Simulation summary

We ran RPBE//r²SCAN+rVV10 on the etch step HBr(g) → Br (on 3 In) + H (on 1 O) (HBr splitting its H-Br bond, starting over In and O) on fluorinated cubic bixbyite In₂O₃(111) (bridging F: 3.4 nm⁻²) (supercell cross-section 1.78 nm²) (remark: not checked against measurements) and found that its reaction energy (from the separated reactants to the product) is -1.16 eV. We ran LAK on r²SCAN geometries on an In atom (bonded to 5 O; to 6 O without the defect; 2.57 Å from the defect) at an O vacancy (charge +2; the missing O was bonded to 4 In; nearest metals In at 2.2 Å, In at 2.5 Å, In at 2.6 Å, In at 2.6 Å and Zn at 2.9 Å) in a-In-Zn-O (cation ratio In:Zn = 1:3) (remark: such values missed their lab check, which had only other elements; a learned potential made the glass) and found that its quadrupole coupling C_Q of ¹¹⁵In is 363 MHz. When Ge-substituted In₂O₃ (Ia-3, 6.25% of the In sublattice, dopant concentration 1.9×10²¹ cm⁻³) (uncharged dopants in a regular array, each next to 6 oxygen atoms, r2SCAN lattice as before doping, point symmetry -3 at the dopant, SOC ignored) is calculated with r²SCAN (remark: not checked against measurements; another form is close in energy, and other methods may prefer it), the Fermi level above the conduction band edge is 1.714 eV. When a single gas-phase pair of neutral H and Rh atoms (spin-polarized (unrestricted), lowest state found) is calculated with scalar-relativistic r²SCAN, the net number of unpaired spins (0.6 Å apart) is 2, the net number of unpaired spins (0.7 Å apart) is 2, the net number of unpaired spins (0.8 Å apart) is 2, the net number of unpaired spins (0.9 Å apart) is 2, the net number of unpaired spins (1 Å apart) is 2 and the net number of unpaired spins (1.1 Å apart) is 2. When a free-standing 0.93 nm diameter [100] nanowire of RuSi [Pm-3m] (16 atoms per repeat, as Ru8Si8, 300 K, current along the wire) is calculated with r²SCAN (remark: not checked against measurements; magnetic here, unlike the bulk, perhaps spuriously; functionals differ widely on its moments; its moments gain little, and may vanish with more k-points), the ballistic conductance (Fermi level shifted by -0.2 eV) is 8.26 G₀, the ballistic conductance (Fermi level shifted by -0.1 eV) is 8.42 G₀, the ballistic conductance (Fermi level shifted by +0.1 eV) is 5.94 G₀ and the ballistic conductance (Fermi level shifted by +0.2 eV) is 5.97 G₀. When the gas-phase ion-pair formation e⁻ + GaH2(NMe3) → GaH(NMe3)⁺ + H⁻ + e⁻ is calculated with CCSD(T)//ωB97X-D3(BJ) (remark: not checked against measurements), the thermochemical threshold energy at 0 K is 8.00 eV. When N migration toward the interior of Al₃Sc at its Al/Sc-terminated (111) facet (4.6 nitrogen adatoms per square nanometer (4 per cell), all left on the surface but the most weakly bound, which moves from its best surface site to its best buried site no deeper than 2.15 Å) is calculated with RPBE + harmonic transition-state theory on rescaled rev-vdW-DF2 geometries and vibrations (remark: not checked against measurements), the log10 of the rate constant in s⁻¹ (200 °C) is 4.2, the log10 of the rate constant in s⁻¹ (300 °C) is 5.7 and the log10 of the rate constant in s⁻¹ (400 °C) is 6.8. When an O atom (bonded to 3 In and 1 Ga; 2.75 Å from the defect) at interstitial H (charge -1; as H on metal; nearest metals Zn at 1.5 Å, Ga at 2.1 Å, In at 2.6 Å, In at 3.2 Å and Ga at 3.5 Å) in amorphous In-Ga-Zn-O (In:Ga:Zn = 2:1:1) is calculated with r²SCAN (remark: such values missed their lab check; a learned potential made the glass; usually not the lowest form at this charge; the sign means little, as η is near 1), the quadrupole coupling C_Q of ¹⁷O is -2.55 MHz and the field-gradient asymmetry η is 0.94. We ran HSE06 (partly with r²SCAN force constants) + T-matrix and Boltzmann transport on Fe in an interstitial position in wurtzite AlN [P6₃mc] (uncharged, 2 unpaired electrons per defect, mean over crystal directions) (remark: the same calculation in r2SCAN missed its lab check; leaves out scattering by the defect's spin or reorientation) and found that its threshold defect concentration (lowering the lattice thermal conductivity at 300 K by 10%) is 4.1e+18 cm⁻³ and its threshold defect concentration (lowering the lattice thermal conductivity at 300 K by 50%) is 6.4e+19 cm⁻³. When an O atom (bonded to 1 In and 2 Ga; to 2 In and 2 Ga without the defect; 3.06 Å from the defect) at interstitial H (charge -1; as H on metal; nearest metals Zn at 1.6 Å, Zn at 1.7 Å, In at 3.2 Å, In at 3.2 Å and Ga at 3.3 Å) in amorphous InGaZnO4 is calculated with r²SCAN (remark: not checked against measurements; a learned potential made the glass; usually not the lowest form at this charge; without the cell's charged background, about 0.2 eV higher per unit of positive charge; with the core hole its sign may differ), the initial-state O 1s binding-energy shift (relative to its element's mean in the defect-free film) is -0.41 eV and the initial-state O 1s binding-energy shift (relative to the same atom without the defect) is -0.31 eV. When Al(CF₃)Cl₂ → AlCl₂ + CF₃ (gas phase) is calculated with B2GP-PLYP-D3(BJ)//ωB97X-D3(BJ) (remark: not checked against measurements), the bond dissociation energy at 0 K is 3.19 eV. When a surface O atom (bonded to 3 Al, and to Zr of the adsorbate; level with the adsorbate-free surface's top heavy atom; one of 3 alike) beside intact adsorbed Zr(NEtMe)4 on clean α-Al₂O₃(0001) (adsorbate coverage of 0.73 per nm²) is calculated with r²SCAN ΔSCF on r²SCAN+rVV10 geometries (remark: its lab check passed, but had no case like this), the core-level O 1s binding energy (from the vacuum level of the adsorbate-free surface, calibrated to one measured line) is 535.68 eV, the core-level O 1s binding-energy shift (relative to the substrate's own line) is 0.34 eV, the initial-state part of the O 1s shift (relative to the substrate's own line) is 0.43 eV and the final-state (screening) part of the O 1s shift (relative to the substrate's own line) is -0.09 eV.